Calculated properties

compound  symmetry  system  theory  remark  result
beta-Si3N4  -  nearest-neighbor P_Si–V_N pair, charge -3, spin 1/2, on the N site with 3 Si at a mean 1.74 Å, about Cs symmetry, nucleus: P with 2 Si at 2.16 Å, part of the defect and with the most spin  DD-PBE0 on HSE06 geometries  its atoms moved far from the named sites  net spin on the atom (in its Voronoi cell) 0.558 electrons
Si  -  nearest-neighbor B_Si–Co_i pair, charge 0, spin 1, about C3v symmetry, nucleus: Si with 4 Si at 2.36 to 2.39 Å and 1 Co at 2.79 Å, 2.79 Å from the atom with the most spin, mean of 3 alike  DD-PBE0 on HSE06 geometries  -  net spin on the atom (in its Voronoi cell) 0.007 electrons
baddeleyite-type HfO2  -  Nb_Hf defect, charge -1, spin 1, about C1 symmetry, nucleus: Hf with 7 O at 2.04 to 2.27 Å, 3.41 Å from the atom with the most spin, mean of 2 alike  HSE06  -  net spin on the atom (in its Voronoi cell) 0.008 electrons; net d spin on the atom (in its PAW sphere) 0.007 electrons
4H-SiC  P63mc  As on Si's site next to a vacancy of Si, 4H polytype, charge -1, spin 1, on the quasi-cubic site of Si and the quasi-cubic site of Si, about C1 symmetry, nucleus: Si with 4 C at 1.83 to 1.90 Å, 1.83 Å from the atom with the most spin, the higher in isotropic coupling's size of 2 such  PBEsol on HSE06 geometries  -  net spin on the atom (in its Voronoi cell) 0.011 electrons
α-quartz SiO2  -  nearest-neighbor B_Si–Ga_Si pair, charge -1, spin 1/2, about C1 symmetry, nucleus: Si with 4 O at 1.60 to 1.63 Å, 3.17 Å from the atom with the most spin  HSE06  -  net spin on the atom (in its Voronoi cell) -0.001 electrons; net p spin on the atom (in its PAW sphere) -0.001 electrons
monoclinic ZrO2  P21/c, No. 14  nearest-neighbor F_i–H_i pair, charge -1, spin 1/2, about C1 symmetry, nucleus: F with 3 Zr at 2.11 to 2.48 Å and 2 O at 2.26 to 2.27 Å, part of the defect, 3.43 Å from the atom with the most spin  HSE06  this charge is never the stable one  net spin on the atom (in its Voronoi cell) 0.004 electrons; net p spin on the atom (in its PAW sphere) 0.001 electrons
sinoite (Si2N2O)  -  Fe_Si defect, charge -1, spin 5/2, about C1 symmetry, nucleus: Fe with 1 O at 1.82 Å and 3 N at 1.89 to 1.91 Å, part of the defect and with the most spin  HSE06  -  net spin on the atom (in its Voronoi cell) 4.158 electrons; net s spin on the atom (in its PAW sphere) 0.015 electrons; net p spin on the atom (in its PAW sphere) 0.088 electrons; net d spin on the atom (in its PAW sphere) 3.982 electrons
zinc-blende SiGe  F-43m  interstitial Ge, an ordered alloy, charge +1, spin 1/2, about Cs symmetry, nucleus: Si with 4 Ge at 2.40 to 2.51 Å and 1 Si at 2.44 Å, 2.44 Å from the atom with the most spin, mean of 2 alike  HSE06  this charge is never the stable one  net spin on the atom (in its Voronoi cell) 0.038 electrons; net s spin on the atom (in its PAW sphere) 0.005 electrons; net p spin on the atom (in its PAW sphere) 0.007 electrons; net d spin on the atom (in its PAW sphere) 0.003 electrons
zinc-blende GaAs  F-43m  P on Ga's site, charge +1, spin 1/2, about C3v symmetry, nucleus: Ga with 4 As at 2.45 to 2.46 Å, 6.16 Å from the atom with the most spin, mean of 6 alike  HSE06  -  net spin on the atom (in its Voronoi cell) 0.007 electrons; net s spin on the atom (in its PAW sphere) 0.003 electrons; net p spin on the atom (in its PAW sphere) 0.003 electrons
rutile SnO2  P42/mnm  Mg on Sn's site, charge -1, spin 1/2, about Cs symmetry, nucleus: Sn with 6 O at 1.99 to 2.17 Å, 2.17 Å from the atom with the most spin  PBEsol on HSE06 geometries  -  net spin on the atom (in its Voronoi cell) -0.006 electrons
cubic In2O3  -  nearest-neighbor F_O–Mg_In pair, charge +1, spin 1/2, on the In site with 6 O at a mean 2.18 Å, about C1 symmetry, nucleus: F with 1 Mg at 2.14 Å and 3 In at 2.23 to 2.42 Å, part of the defect, 3.02 Å from the atom with the most spin  r2SCAN on HSE06 geometries  -  net spin on the atom (in its Voronoi cell) 0.000 electrons